We ran r2SCAN on AgIn₂SbSe₂ in I4̄m2, #119 and found that its crystallographic density Dx is 5.608 g cm⁻³, its average nearest-neighbor distance is 2.684 Å and its average distance from Ag to its 4 nearest neighbors is 2.659 Å. When Mg₂CdZnO₄ in Cmmm, #65 is calculated with PBEsol, the crystallographic density Dx is 5.733 g cm⁻³, the average nearest-neighbor distance is 2.151 Å, the lattice constant a is 6.206 Å, the unit cell dimension b is 8.781 Å, the cell parameter along the c axis is 3.087 Å and the average distance from Cd to its 6 nearest neighbors is 2.271 Å. We ran r2SCAN on Sc₂Ti₆AsP₃ in Amm2, #38 and found that its crystallographic density Dx is 4.720 g cm⁻³, its average nearest-neighbor distance is 2.621 Å, its lattice constant a is 5.204 Å, its unit cell dimension b is 5.204 Å, its cell parameter along the c axis is 14.16 Å and its average distance from As to its 9 nearest neighbors is 2.696 Å. When Co₁₂NiPd₃ in P6̄m2, #187 is calculated with PBEsol, the crystallographic density Dx is 9.955 g cm⁻³, the average nearest-neighbor distance is 2.442 Å, the lattice constant a is 5.073 Å, the cell parameter along the c axis is 8.122 Å, the average distance from Ni to its 12 nearest neighbors is 2.552 Å and the average distance from Pd to its 12 nearest neighbors is 2.565 Å. We ran r2SCAN on Ti6Al3C2N in P6322 and found that its crystallographic density Dx is 4.131 g cm⁻³, its average nearest-neighbor distance is 2.280 Å, its lattice constant a is 5.265 Å, its cell parameter along the c axis is 13.61 Å, its average distance from N to its 6 nearest neighbors is 2.086 Å and its average distance from C to its 6 nearest neighbors is 2.102 Å. When La₄ZnCd₂HgSi₄ in C2, #5 is calculated with PBEsol, the crystallographic density Dx is 6.798 g cm⁻³, the average nearest-neighbor distance is 2.729 Å, the lattice constant a is 6.116 Å, the unit cell dimension b is 15.14 Å, the cell parameter along the c axis is 6.112 Å and the lattice angle β of the conventional cell is 91.14 degrees. We ran r2SCAN on Zr3Ru3Ge2Si in P-62m and found that its crystallographic density Dx is 8.520 g cm⁻³, its average nearest-neighbor distance is 2.594 Å, its lattice constant a is 6.770 Å, its cell parameter along the c axis is 3.684 Å and its average distance from Zr to its 11 nearest neighbors is 2.904 Å. We ran r2SCAN on MgPdAg₄Au₂ in Fmmm, #69 and found that its crystallographic density Dx is 11.68 g cm⁻³, its average distance from Au to its 12 nearest neighbors is 2.907 Å and its average distance from Ag to its 12 nearest neighbors is 2.887 Å. We ran HSE06 on Ba2Sr2Bi2S in I4/mmm and found that its crystallographic density Dx is 5.307 g cm⁻³, its average nearest-neighbor distance is 3.124 Å, its lattice constant a is 5.538 Å, its cell parameter along the c axis is 18.36 Å, its average distance from Sr to its 2 nearest neighbors is 2.769 Å and its average distance from Ba to its 2 nearest neighbors is 3.390 Å. We ran PBEsol on BiAl₃O₆ in C2, #5 and found that its crystallographic density Dx is 4.636 g cm⁻³, its average nearest-neighbor distance is 1.775 Å, its lattice constant a is 9.119 Å, its unit cell dimension b is 4.496 Å, its cell parameter along the c axis is 6.912 Å and its lattice angle β of the conventional cell is 102.7 degrees. We ran r2SCAN on ordered Sr₀.₅Ca₀.₅Mg₃ in P4/mmm, #123 and found that its crystallographic density Dx is 2.097 g cm⁻³, its average nearest-neighbor distance is 3.256 Å, its lattice constant a is 5.342 Å, its cell parameter along the c axis is 7.591 Å and its average distance from Mg to its 6 nearest neighbors is 3.268 Å. When CaLa₂RhS₂O₄ in P1̄, #2 is calculated with r2SCAN, the crystallographic density Dx is 5.328 g cm⁻³, the average nearest-neighbor distance is 2.203 Å, the lattice constant a is 5.716 Å, the unit cell dimension b is 6.109 Å, the cell parameter along the c axis is 6.113 Å and the average nearest-neighbor distance for oxygen atoms is 2.029 Å. When Sc2Pd2Pb in P4/mbm is calculated with r2SCAN, the crystallographic density Dx is 8.655 g cm⁻³, the average nearest-neighbor distance is 2.824 Å, the lattice constant a is 7.676 Å, the cell parameter along the c axis is 3.321 Å and the average distance from Pb to its 14 nearest neighbors is 3.228 Å. When MgCdZnSe2S in C2 is calculated with PBEsol, the crystallographic density Dx is 4.466 g cm⁻³, the average nearest-neighbor distance is 2.451 Å, the lattice constant a is 5.780 Å, the unit cell dimension b is 17.48 Å, the cell parameter along the c axis is 5.773 Å and the lattice angle β of the conventional cell is 90.11 degrees. We ran HSE06 on YLuBiSbO8 in C2 and found that its crystallographic density Dx is 7.979 g cm⁻³, its average nearest-neighbor distance is 2.024 Å, its lattice constant a is 7.037 Å, its unit cell dimension b is 10.97 Å, its cell parameter along the c axis is 5.106 Å and its lattice angle β of the conventional cell is 130.3 degrees. When Mo₄CrW₃Mn₄Al₄ in P4̄3m, #215 is calculated with PBEsol (remark: not the ground state), the crystallographic density Dx is 9.896 g cm⁻³, the average nearest-neighbor distance is 2.588 Å, the lattice constant a is 6.043 Å, the average distance from Cr to its 8 nearest neighbors is 2.561 Å and the average distance from W to its 8 nearest neighbors is 2.636 Å. When Ag₂Nb₂SeS₅ in Cm, #8 is calculated with r2SCAN, the crystallographic density Dx is 5.611 g cm⁻³, the average nearest-neighbor distance is 2.509 Å, the lattice constant a is 14.08 Å, the unit cell dimension b is 3.417 Å, the cell parameter along the c axis is 7.881 Å and the lattice angle β of the conventional cell is 90.32 degrees. We ran r2SCAN on Y₄Fe₄InGa in C2/m, #12 and found that its crystallographic density Dx is 6.338 g cm⁻³, its average nearest-neighbor distance is 2.540 Å, its lattice constant a is 7.360 Å, its unit cell dimension b is 8.299 Å, its cell parameter along the c axis is 6.795 Å and its lattice angle β of the conventional cell is 105.4 degrees. When Cd8O5SeTe2 in Pmm2 is calculated with r2SCAN, the crystallographic density Dx is 6.500 g cm⁻³, the average nearest-neighbor distance is 2.329 Å, the lattice constant a is 4.148 Å, the unit cell dimension b is 8.377 Å, the cell parameter along the c axis is 9.659 Å and the average distance from O to its 4 nearest neighbors is 2.258 Å. We ran r2SCAN on Tl3SbAs2Te6 in C2/m and found that its crystallographic density Dx is 7.127 g cm⁻³, its average nearest-neighbor distance is 3.051 Å, its lattice constant a is 7.508 Å, its unit cell dimension b is 12.99 Å, its cell parameter along the c axis is 8.275 Å and its lattice angle β of the conventional cell is 107.6 degrees. We ran r2SCAN on Sc₆Te₃S₂ in C2, #5 and found that its crystallographic density Dx is 4.611 g cm⁻³, its average nearest-neighbor distance is 2.639 Å, its lattice constant a is 6.778 Å, its unit cell dimension b is 11.64 Å, its cell parameter along the c axis is 6.953 Å and its lattice angle β of the conventional cell is 109.8 degrees. We ran rev-vdW-DF2 on SiSbTe2S in P1 and found that its crystallographic density Dx is 4.918 g cm⁻³, its average nearest-neighbor distance is 2.452 Å, its lattice constant a is 6.909 Å, its unit cell dimension b is 6.957 Å, its cell parameter along the c axis is 8.022 Å and its average nearest-neighbor distance for tellurium atoms is 2.552 Å. We ran PBEsol on Be₃Zn₂CdSe₃Te₃ in P31m, #157 and found that its crystallographic density Dx is 5.339 g cm⁻³, its average nearest-neighbor distance is 2.347 Å, its lattice constant a is 6.951 Å, its cell parameter along the c axis is 6.615 Å, its average distance from Cd to its 4 nearest neighbors is 2.658 Å and its average distance from Zn to its 4 nearest neighbors is 2.478 Å. When Sc₂Pd₃PtZn₃ in Cm, #8 is calculated with r2SCAN, the crystallographic density Dx is 9.476 g cm⁻³, the average nearest-neighbor distance is 2.668 Å, the lattice constant a is 8.396 Å, the unit cell dimension b is 4.121 Å, the cell parameter along the c axis is 8.323 Å and the lattice angle β of the conventional cell is 103.1 degrees.